Computed values

Q: What does r²SCAN give for Y<sub>7</sub>FeAl<sub>24</sub>O<sub>48</sub> (space group C2, #5)?
A: The shear modulus is 87 GPa and the Young's modulus is 221 GPa.

Task: estimate the r2SCAN+U result for Cu<sub>2</sub>MoO<sub>5</sub> (space group C2/m, #12) (remark: the magnetic order is undecided).
Answer: largest atomic moment 0.70 μB, magnetisation 0.11 T and lead of parallel spins over the best other order -6 meV per magnetic atom

Task: estimate the r²SCAN result for NdZn<sub>3</sub>V<sub>4</sub>O<sub>12</sub> (space group Im-3, #204) (remark: 4f moments left out; the magnetic order is undecided).
Answer: largest atomic moment 1.09 μB, magnetisation 0.29 T and size of the spin polarisation at Fermi level 100 %

Q: What does r2SCAN+rVV10 give for the (11-20) Cs<sub>6</sub>K<sub>7</sub> surface (space group P6<sub>3</sub>/mmc, #194)?
A: The surface energy is 0.13 J/m2.